InGa₂BP₄ [Pm, no. 6] by r2SCAN+D3(BJ) (remark: doubtful: it includes the strain energy of another functional's geometry) -> energy of mixing from Ga3BP4 and In3BP4 in the Pmm2 structure 26.27 meV/atom
zinc orthotitanate (Zn₂TiO₄) [Imma, no. 74], neutral missing Zn atom (6-fold site), 28-atom host supercell, chemical potentials taken from the elemental phases by PBEsol -> formation energy 4.6 eV
BaPdSbO₆ [P312, no. 149] by BLYP (remark: doubtful: it includes the strain energy of another functional's geometry) -> formation energy -1.4 eV per atom
Pt₂Au [P3̄m1, no. 164] by PET-OMat-S (machine-learned potential) -> volume 16 Å³ per atom
SrRu₂IrGa₄ [R3̄m, no. 166] by r2SCAN -> lattice constant a 4.215 Å, lattice constant c 27.80 Å
YAuSi [P6̄m2, no. 187], neutral missing Au atom, 36-atom host supercell, chemical potentials taken from the elemental phases by r2SCAN -> formation energy 2.3 eV
Ti2W [P21/m], (010) surface, 4.5 Å film by HSE06 -> theoretical band gap 0.0 eV
La₈P₃NS₃ [R3̄m, no. 166] by PBEsol -> density of states within about 0.4 eV of the Fermi level 0.612 states/eV per atom
RbAgPtF₆ [P312, no. 149], O at the F position, with 16.7% oxygen by HSE06 -> theoretical gap between filled and empty levels 2.131 eV, net spin moment of the cell 1 μB, largest spin moment on one atom 0.477 μB
BaScAuSe₃ [P2₁/m, no. 11], neutral Au-on-Se antisite (next to 3 Au, 2 Ba and 1 Sc), 24-atom host supercell, chemical potentials taken from the elemental phases by PET-MAD-S 1.6 (machine-learned potential) -> formation energy 2.1 eV
CrPd₆Zn [Pmmm, no. 47], Ni at the Zn position, 1 out of 4 by PBEsol -> lattice constant a 3.840 Å, lattice constant b 3.841 Å, lattice constant c 7.648 Å, mean distance from the doped site to its 12 nearest neighbours 2.707 Å, change in volume per atom -0.482 %
HfTaSe [P4/nmm], Mo substituting for Ta, 1 in 8 by rVV10 -> substitution energy -0.1 eV
Si₂CGe [Cm, no. 8], Ga at the Si position (site 4 of 6), with 5.56% gallium by PBEsol -> density of states within about 0.4 eV of the Fermi level 0.152 states/eV per atom
Fe₅Pt₅Pd₂(1 0 0) slab [C2/m, no. 12], 12.1-Å-thick slab by r2SCAN -> theoretical band gap 0.0 eV
NiRe2O8 [P-3m1], sheet, 1 layer by HISS -> net magnetic moment 0.2 μB per atom
Hf₂Ti₂VN₅ [R3̄m, no. 166], neutral missing vanadium atom, 40-atom host supercell, chemical potentials taken from the elemental phases by PBEsol (remark: doubtful) -> formation energy 2.0 eV